First-principles data

At the r2SCAN+rVV10 level, orthorhombic rubidium lithium uranium selenide RbLiUSe3 (Cmcm) shows a volume of 28.2 Å³ per atom.
At the r2SCAN level, Mn2CoNi9 (P4/mmm) shows a calculated band gap of 0.00 eV.
According to r2SCAN, trigonal calcium yttrium selenide CaY2Se3 (P-3m1) has a unscreened plasma energy of free electrons of 3.13 eV, a least unscreened plasma energy over polarisations of 1.34 eV, a lowest plasmon of 2.30 eV, a width of clear window above plasmon of 0.00 eV, a plasmonic quality −ε1/ε2 at 633 nm of 1.2 and a sunlight absorbed by an opaque piece of 46 %.
According to r2SCAN, orthorhombic barium rhodium boride Ba2Rh5B4 (Fmmm) has a reflectance (450 nm) of 40 %, a reflectance (550 nm) of 43 %, a reflectance (633 nm) of 48 % and a reflectance (650 nm) of 48 %.
According to r2SCAN, Cr2TeSe2 (Immm) has a mean Bader charge (Cr) of 1.18 e, a mean Bader charge (Te) of -0.73 e and a mean Bader charge (Se) of -0.81 e.
At the r2SCAN level, trigonal Pd-Pt-Ag compound Pd2Pt3Ag (P-3m1) shows a magnetisation of 0.18 T and a spin polarisation at Fermi level of -41 %.
According to r2SCAN, tetragonal zinc orthosilicate (Zn2SiO4) (I-42m) has an elastic constant (C11) of 146 GPa, an elastic constant (C12) of 92.4 GPa, an elastic constant (C13) of 102 GPa, an elastic constant (C33) of 135 GPa, an elastic constant (C44) of 56.2 GPa and an elastic constant (C66) of 47.6 GPa.
At the r2SCAN level, antifluorite dimagnesium plumbide shows an elastic constant (C11) of 79.9 GPa, an elastic constant (C12) of 23.2 GPa and an elastic constant (C44) of 36.4 GPa. As measured, it has a C11 of 71.7 GPa, a C12 of 22.1 GPa and a C44 of 30.9 GPa.
At the r2SCAN level, orthorhombic yttrium ruthenium aluminum carbide YRu2AlC (Cmcm) shows a permittivity at 633 nm (ε1) of -0.11 and a permittivity at 633 nm (ε2) of 19.
According to r2SCAN, orthorhombic Rb2LiNd(BO3)2 (Pbcm) has a field gradient Vzz (Rb) of 4.47 ×10²¹ V/m², a field gradient's asymmetry (Rb) of 0.69, a quadrupole coupling size (Rb) of 14.4 MHz, a highest NQR line (Rb) of 7.76 MHz, a field gradient Vzz (Li) of 0.099 ×10²¹ V/m² and a field gradient's asymmetry (Li) of 0.06.
At the r2SCAN level, Sc3PtAg2 (Cmmm) shows a reflectance (450 nm) of 29 %, a reflectance (550 nm) of 39 %, a reflectance (633 nm) of 53 % and a reflectance (650 nm) of 54 %.
At the r2SCAN level, tetragonal scandium zirconium rhodium germanide Sc2ZrRh5Ge2 (P4/mbm) shows a resistivity times mean free path along worst axis of 86.4 ×10⁻¹⁶ Ω m².
At the r2SCAN level, rhombohedral barium rhodium silicide Ba3Rh7Si2 (R-3m) shows a colour CIELAB (L*) of 77, a colour CIELAB (a*) of 3, a colour CIELAB (b*) of 5 and a colour CIELAB (C*) of 5.
At the r2SCAN+rVV10 level, triclinic C12H11N3OS (P-1) shows a nearest neighbours (H–N) of 1.03 Å, a nearest neighbours (C–H) of 1.08 Å, a nearest neighbours (C–O) of 1.24 Å, a nearest neighbours (C–N) of 1.30 Å, a nearest neighbours (C–C) of 1.37 Å and a nearest neighbours (C–S) of 1.71 Å.
At the r2SCAN level, Bi4O3(BO3)2 (P21/c) shows a bulk over shear modulus of 2.12, a longitudinal sound speed of 3.88 km/s, a transverse sound speed of 2.09 km/s, a mean sound speed of 2.33 km/s, a Debye temperature of 290 K and a minimum lattice thermal conductivity of 0.78 W/(m K).
At the r2SCAN level, orthorhombic magnesium titanium nitride MgTi3N (Cmcm) shows a mean Bader charge (Mg) of 1.28 e, a mean Bader charge (Ti) of 0.34 e and a mean Bader charge (N) of -2.30 e.